Simulation summary

compound, space group, functional, remark, result
TaRh5Ga4, "P4/mmm, tetragonal", DFT (r2SCAN), -, bulk modulus 224 GPa
Co3Pt2Ga8, "Cmmm, orthorhombic", DFT (r2SCAN), -, plasma frequency 4.15 eV; rms Fermi velocity 5.82 ×10⁵ m/s; resistivity times mean free path 18.0 ×10⁻¹⁶ Ω m²; lowest plasma frequency 3.39 eV; highest plasma frequency 5.33 eV; resistivity times mean free path along best axis 11.7 ×10⁻¹⁶ Ω m²
Na2Mn(PO4)F, P21/c, r²SCAN+U, -, nearest neighbours (P–O) 1.54 Å; nearest neighbours (Mn–O) 2.13 Å; nearest neighbours (Mn–F) 2.15 Å; nearest neighbours (Na–F) 2.25 Å
Ag3Sc2GeSe6, "C2/m, monoclinic", DFT (r2SCAN), -, volume 21.7 Å³/atom
MgRhF6, "C2/m, monoclinic", r²SCAN+rVV10, -, electron mass (at 6° from a) 18 m_e; electron mass (along b) 21 m_e; electron mass (at 6° from the normal to the ab plane) 24 m_e
Y3Sb2S, "P-3m1, trigonal", r²SCAN+rVV10, -, states at Fermi level with spin-orbit coupling 0.27 per eV per atom
BiCrBO5, "C2/c, monoclinic", r²SCAN+U, -, plasma frequency 1.53 eV; rms Fermi velocity 2.34 ×10⁵ m/s; resistivity times mean free path 53.5 ×10⁻¹⁶ Ω m²; lowest plasma frequency 0.54 eV; highest plasma frequency 2.26 eV; resistivity times mean free path along best axis 27.3 ×10⁻¹⁶ Ω m²
LuGa(BO3)2, "R-3, rhombohedral", r²SCAN shifted to the HSE06 gap, -, refractive index at long wavelengths 1.79; electronic permittivity 3.21; refractive index at 589 nm 1.81; birefringence at long wavelengths 0.061; birefringence at 589 nm 0.064; Abbe number 67
C12H26Br2N2O2, "P-1, triclinic", r²SCAN+rVV10, -, elastic constant (C44) 9.0 GPa; elastic constant (C55) 6.1 GPa; elastic constant (C66) 10.8 GPa; elastic constant (C14) -1.2 GPa; elastic constant (C15) 0.1 GPa; elastic constant (C16) -6.0 GPa
CuRuF6, "P-1, triclinic", DFT (r2SCAN), -, hole mass (at 7° from c) 1.7 m_e; hole mass (at 13° from the normal to the ac plane) 5.3 m_e; hole mass (at 14° from a) 8.6 m_e
PbAsO2Cl, "P212121, orthorhombic", DFT (r2SCAN), -, r2SCAN gap without the coupling 3.84 eV
SrLaON, "Pmma, orthorhombic", DFT (r2SCAN), -, field gradient Vzz (N) -1.26 ×10²¹ V/m²; field gradient's asymmetry (N) 0.49; quadrupole coupling size (N) 0.622 MHz; highest NQR line (N) 0.543 MHz
C24H32N2O4, P-1, r²SCAN+rVV10, -, formation energy -0.19 eV/atom
NbCoRuIr, "Pmmm, orthorhombic", DFT (r2SCAN), "metallic, and in good metals electrons carry most of the heat", electronic thermal conductivity by Wiedemann Franz at 300 K 59 W/(m K); bulk over shear modulus 1.92; longitudinal sound speed 5.75 km/s; transverse sound speed 3.18 km/s; mean sound speed 3.55 km/s; Debye temperature 439 K; minimum lattice thermal conductivity 1.2 W/(m K)
Sc2CoAgSn2, "P3m1, trigonal", DFT (r2SCAN), -, states at the Fermi level per eV per atom of its element (Sc 3d) 0.64; states at the Fermi level per eV per atom of its element (Co 3d) 0.84; states at the Fermi level per eV per atom of its element (Ag 4d) 0.066; states at the Fermi level per eV per atom of its element (Sn 5s) 0.007; states at the Fermi level per eV per atom of its element (Sn 5p) 0.27
AgGe2SiP4, Fmm2, DFT (r2SCAN), -, absorption of a small sphere in water (400 to 700 nm) 8.3 μm²/μm³; absorption of a small sphere in water (700 to 1350 nm) 5.0 μm²/μm³
Cs2ZnF4, I4/mmm, DFT (r2SCAN), -, mean Bader charge (Cs) 0.91 e; mean Bader charge (Zn) 1.49 e; mean Bader charge (F) -0.83 e
Mn2CuAl3, "Cmmm, orthorhombic", DFT (r2SCAN), -, elastic constant (C44) 108 GPa; elastic constant (C55) 113 GPa; elastic constant (C66) 94.8 GPa
PtGaSi, "F-43m, cubic", DFT (r2SCAN), -, wavelength (dip in reflectance) 440 nm; reflectance (dip in reflectance) 38 %
Ti3Pd2Al2, R-3m, DFT (r2SCAN), -, mean interband ε2 from 800 to 2500 nm 38
infinite-layer SrCuO2, P4/mmm, DFT (r2SCAN), -, mean electron effective mass 0.75 m_e
Hf2Co5B4, "Fmmm, orthorhombic", DFT (r2SCAN), -, plasma frequency 3.20 eV; rms Fermi velocity 3.05 ×10⁵ m/s; resistivity times mean free path 15.9 ×10⁻¹⁶ Ω m²; lowest plasma frequency 2.43 eV; highest plasma frequency 3.96 eV; resistivity times mean free path along best axis 11.1 ×10⁻¹⁶ Ω m²
AmCm3Zr4O14, "R-3m, rhombohedral", DFT (r2SCAN), -, energy above hull 1 meV/atom; cohesive energy 7.09 eV/atom; density 8.59 g/cm³; net moment 1 μB per formula unit; formation energy with spin-orbit coupling -3.625 eV/atom
CrMn2Fe, P4/mmm, DFT (r2SCAN), -, magnetisation 0.94 T; spin polarisation at Fermi level 93 %